At the r²SCAN+rVV10 level, orthorhombic Cs₂CuSbSe₄ [Fddd, No. 70] shows a net spin moment of 0.00 Bohr magnetons per atom. According to r²SCAN+rVV10, (N2)(N2O4) [P42/mnm] has a net spin moment of 0.00 Bohr magnetons per atom. According to r²SCAN+rVV10, hexagonal Ba₇SiO₄(BO₃)₃Br [P6₃mc, No. 186] has a net spin moment of 0.00 Bohr magnetons per atom. According to r²SCAN+rVV10, Sc2O3 [C2/m] has a net spin moment of 0.00 Bohr magnetons per atom.